Computed values

## monoclinic K2Cd(SeCN)4·2H2O (C2/c)
r2SCAN+rVV10 results
hole mass (along c): 2.5 m_e
hole mass (along b): 8.1 m_e

## rhombohedral scandium (Sc) (R-3m)
DFT (r2SCAN) results
net moment: 0.0 μB per atom

## orthorhombic Ni2LaPN (Cmcm)
DFT (r2SCAN) results
resistivity times mean free path along worst axis: 18.6 ×10⁻¹⁶ Ω m²

## monoclinic VNbSe4 (P2/m)
r2SCAN+rVV10 results
mean Bader basin volume (Nb): 13.0 Å³
mean Bader basin volume (V): 10.0 Å³
mean Bader basin volume (Se): 27.3 Å³

## monoclinic Sn2PdNiHf2 (Pm)
DFT (r2SCAN) results
distance to the next valence band: 0.01 eV

## hexagonal Zn3AuNi2Zr3 (P-62m)
DFT (r2SCAN) results
bulk modulus: 142 GPa

## FrCuNiF6 (Imma)
r2SCAN+U results
states at the Fermi level per eV per atom of its element (Cu 3d): 0.36
states at the Fermi level per eV per atom of its element (Ni 3d): 0.088
states at the Fermi level per eV per atom of its element (F 2p): 0.042

## orthorhombic AuCuRhSc (Pmmm)
DFT (r2SCAN) results
states at Fermi level with spin-orbit coupling: 0.13 per eV per atom

## tetragonal Al2Ir3Sc (P4/mmm)
DFT (r2SCAN) results
states at Fermi level with spin-orbit coupling: 0.29 per eV per atom
cohesive energy with spin-orbit coupling: 6.08 eV/atom

## orthorhombic C6H10O2S (Pnma)
r2SCAN+rVV10 results
mean Bader basin volume (C): 9.9 Å³
mean Bader basin volume (H): 6.3 Å³
mean Bader basin volume (O): 18.4 Å³
mean Bader basin volume (S): 7.5 Å³

## orthorhombic AuFr4I3 (Cmmm)
r2SCAN+rVV10 results
energy above hull: 79 meV/atom
density: 5.37 g/cm³
formation energy with spin-orbit coupling: -1.277 eV/atom

## NaV2O4 (Pmc21)
r2SCAN+U shifted to the HSE06 gap results
refractive index at long wavelengths: 2.69
electronic permittivity: 7.22
refractive index at 589 nm: 2.50
birefringence at long wavelengths: 0.374
birefringence at 589 nm: 0.657
onset of direct absorption at 1 per μm: 1.51 eV

## orthorhombic SnIn3Sc4 (Pmma)
DFT (r2SCAN) results
energy of formation: -0.5 eV per atom

## monoclinic chromium(II) fluoride (CrF2) (P21/c)
hybrid DFT (HSE06) results
computed least direct gap: 3.91 eV

## tetragonal Pt4CrSr2Ge3 (P-4m2)
DFT (r2SCAN) results
mean Bader basin volume (Sr): 17.4 Å³
mean Bader basin volume (Cr): 13.0 Å³
mean Bader basin volume (Pt): 24.5 Å³
mean Bader basin volume (Ge): 16.6 Å³

## tetragonal Sn2PdSc (P4/mmm)
DFT (r2SCAN) results
electrons per atom (filled shells, Sn 5p): 2.7
band centre from the Fermi level (filled shells, Sn 5p): -3.53 eV